- LiTlCuBr4 (P-1): r²SCAN+U+rVV10 calculated minimum vertical gap between the valence and conduction bands 0.79 eV, calculated SOC-corrected band gap 0.72 eV
- Na3AgO2 (Ibam): r²SCAN shifted to the HSE06 gap refractive index extrapolated to infinite wavelength 1.92, electronic dielectric constant 3.70, RI at 589 nm 2.01, zero-frequency electronic birefringence Δn(0) 0.032, birefringence at a wavelength of 589 nm 0.045, optical absorption edge at 1 μm⁻¹ (direct transitions only) 3.20 eV